Simulation summary

According to GFN1-xTB (tight binding), GeSi₁₃ (Cm) (pressurized to 1 GPa) has a hole eff. mass (directional harmonic avg.) of 0.286 m_e.